First-principles data

Within r²SCAN, MoC (I41md) (spin-orbit: if heavy) is found to have a resistivity at 300 K of a square wire 8 nm wide in r2SCAN, with any correction for spin-orbit coupling of 44.4 μΩ cm. Mn2TiO6 (P42/mnm) was studied in r²SCAN+U (remark: without LO-TO splitting), where its top optical phonon equals 800 cm⁻¹. Within r²SCAN with the gap of HSE06, with independent particles, Ga2AlV3O12 (P-1) is found to have a film's extinction coefficient k at 193 nm of 1.10 and a film's refractive index n at 193 nm of 2.21. Within r²SCAN+rVV10, K2MgTe2 (Cmc2_1) (remark: without LO-TO splitting) is found to have a top optical phonon of 249 cm⁻¹. Within HSE, Sr12Sn4OS15 (I-43m) is found to have a strength of the strongest infrared line in HSE06 of 4829 km/mol per formula unit, a strength per volume of all the infrared lines in HSE06 of 17.32 km/mol per Å³, a share of the strongest infrared line in the strength of all, in HSE06 of 33 % and a highest vibration at Γ, without the longitudinal shift, in HSE06 of 262 cm⁻¹. MgAl2SiN4 (P21) was studied in Boltzmann equation in r²SCAN+rVV10, where its share of the lattice thermal conductivity that is tunnelling between modes at 300 K by the Boltzmann equation in r2SCAN equals 0.75 %, its ratio of the best direction's lattice thermal conductivity to the worst's at 300 K by the Boltzmann equation in r2SCAN equals 1.24, its lattice thermal conductivity in r2SCAN with dispersion forces at 300 K in the worst direction equals 84.2 W/(m K), its mean width of the phonons, as a share of their frequency, at 300 K by the Boltzmann equation in r2SCAN equals 0.28 % and its mean lattice thermal conductivity at 300 K by the Boltzmann equation in r2SCAN equals 96.40 W/(m K). Within r²SCAN, MgGa2SiP4 (I-42m) is found to have a density of 3.19 g/cm³, an energy above competing phases of 17 meV/atom and a cohesive energy of 3.71 eV/atom. Within QSGW with the vertex, LiAlC (Pnma) is found to have a band gap by QSGW with the vertex of 2.20 eV and a least direct gap by QSGW with the vertex of 2.20 eV. V2Te2O7F2 (P-1) was studied in r²SCAN+U+rVV10 (remark: the magnetic order is undecided), where its largest atomic moment equals 0.72 μB, its magnetisation equals 0.14 T and its lead of parallel spins over the best other order equals 0.0 meV per magnetic atom. Mg2Ni3Ge (R-3m) was studied in r²SCAN+rVV10, where its volume equals 13.3 Å³ per atom. AcCd2Al2 (I4/mmm) (spin-orbit: if heavy) was studied in the Boltzmann equation for a metal (r²SCAN, scaled by Ziman's formula, with PBEsol's spin-orbit correction), where its phonon-limited resistivity at 77 K by Ziman's formula in r2SCAN, with any correction for spin-orbit coupling equals 2.32 μΩ cm. Within r²SCAN, Li3Pd4Be16Al (I-42m) is found to have a calculated band gap of 0.00 eV.